Crystal & Symmetry & Case & Functional & Remark & Result \\
\hline
F6 Li1 Na1 Sn1 & P312 & - & r²SCAN & - & formation energy from the elements -2.96 eV/atom \\
NiAs-type BeTe & P63/mmc & at 5 GPa & r²SCAN & - & (V − V0)/V0 -6.178 % \\
Cu1 Ni3 Pt4 & I4/mmm & - & MACE-MPA-0 (machine-learned potential) & - & polycrystalline shear modulus in the Voigt-Reuss-Hill approximation 78.34 GPa; Hill Young's modulus EH 208.8 GPa; C11 291.7 GPa; C12 169.2 GPa; C13 176.2 GPa; C33 248.2 GPa \\
Co2 Fe5 Pt1 & I-4m2 & - & MACE-MPA-0 (machine-learned potential) & doubtful: the cells may differ in a second way, such as a distortion that only some of them made, so their differences needn't come from the stated change & formation energy from the elements -0.04 eV/atom \\
NaBa4Ta3O12 & Im-3m & +1.5% shear strain between [110] and [001] & HSEsol+SOC & doubtful: the result may have an error that comes from the set-up or the analysis & effective mass of electrons 0.76 m_0 \\
PtPdCo6Si4 & Pm & - & HSE06 & doubtful: it includes the strain energy of another functional's geometry & formation energy from the elements -0.40 eV/atom \\
C2 Mn1 Sc2 & C2/m & - & PET-OMat-S (machine-learned potential) & - & lowest zone-center optical phonon frequency (negative if imaginary) 171.4 cm^-1 \\
Ga5N4Sb & R3m & +1% biaxial strain in the (0001) plane, other dimensions held & r2SCAN+rVV10 & - & calculated band gap 0.00 eV \\
Mg3Hg4Se2Te5 & R3m & +1.6% uniaxial strain along [0001] & HSE06 & - & average volume per atom 32.8 A^3/atom \\
Mn1 Pd6 V1 & P4/mmm & at 10 GPa & SevenNet-l3i5 (machine-learned potential) & - & C44 108.8 GPa; νH 0.328; polycrystalline P-wave velocity 5.338 km s⁻¹; transverse elastic wave velocity in the polycrystal 2.704 km s⁻¹; Debye temperature from elastic constants 372.3 K \\
Ge1 Y1 & P63/mmc & started as NiAs type & PBEsol & - & formation energy from the elements -0.59 eV/atom \\
C7H9NO2S & P1 & +0.75% biaxial strain in the (100) plane & rVV10 & doubtful: the cell isn't fully relaxed & effective mass of electrons 2.38 m_0 \\